| crystal | space group | case | theory | result |
|---|---|---|---|---|
| rutile-type IrO₂ | - | (001) biaxial strain, ε = -1.2% | DFT-PBEsol | c-axis resistivity scaling figure of merit (ρ_0λ) 14.61 10⁻¹⁶ Ω m²; elastic strain energy 4.569 meV atom⁻¹; average in-plane stress (tensile positive) -6.027 GPa |
| SrSn₂Si₂ (strontium tin silicide) | P3̄m1 | - | DFT-PBEsol | c-axis resistivity scaling figure of merit (ρ_0λ) 59.76 10⁻¹⁶ Ω m² |
| CaSi₂ (calcium silicide) | I4₁/amd | - | DFT (r2SCAN) | c-axis resistivity scaling figure of merit (ρ_0λ) 33.35 10⁻¹⁶ Ω m² |
| Hf₂TaC₃ (hafnium tantalum carbide) | P3̄m1 | - | DFT-PBEsol | c-axis resistivity scaling figure of merit (ρ_0λ) 13.31 10⁻¹⁶ Ω m²; Voigt–Reuss–Hill shear modulus 214.1 GPa; Young's modulus E in the Hill approximation 513.8 GPa; elastic constant C11 561.5 GPa; elastic constant C12 137.6 GPa; elastic constant C13 157.6 GPa |
| YNi2B2C | I4/mmm | - | DFT (r2SCAN) | c-axis resistivity scaling figure of merit (ρ_0λ) 11.33 10⁻¹⁶ Ω m² |
| rock-salt ScAs | Fm-3m | +2.4% biaxial strain in the (001) plane | DFT-PBEsol | c-axis resistivity scaling figure of merit (ρ_0λ) 37.92 10⁻¹⁶ Ω m²; elastic strain energy 15.41 meV atom⁻¹; average in-plane stress (tensile positive) 4.903 GPa |
| beta-AlLi | Fd3̄m | (001) biaxial strain, ε = -2% | DFT (r2SCAN) | c-axis resistivity scaling figure of merit (ρ_0λ) 33.54 10⁻¹⁶ Ω m²; elastic strain energy 3.339 meV atom⁻¹; average in-plane stress (tensile positive) -1.812 GPa |
| anti-CdI2-type Ag₂F | - | - | RPBE | c-axis resistivity scaling figure of merit (ρ_0λ) 106.8 10⁻¹⁶ Ω m² |
| PdNiSi₄ (palladium nickel silicide) | P4/mmm | keeping the CoNiSi₄ lattice | DFT (r2SCAN) | c-axis resistivity scaling figure of merit (ρ_0λ) 15.31 10⁻¹⁶ Ω m² |
| hcp Re | - | at 5 GPa | DFT (r2SCAN) | c-axis resistivity scaling figure of merit (ρ_0λ) 4.526 10⁻¹⁶ Ω m² |
| NaAg₂ intermetallic | Fd3̄m | (001) biaxial strain, ε = +1.5% | DFT (r2SCAN) | c-axis resistivity scaling figure of merit (ρ_0λ) 13.73 10⁻¹⁶ Ω m² |
| LaAl₂Ge₂ (lanthanum aluminum germanide) | P3̄m1 | ε_[0001] = -2%, uniaxial | DFT (r2SCAN) | c-axis resistivity scaling figure of merit (ρ_0λ) 83.35 10⁻¹⁶ Ω m²; elastic strain energy 2.534 meV atom⁻¹; uniaxial stress σ (positive in tension) -1.981 GPa |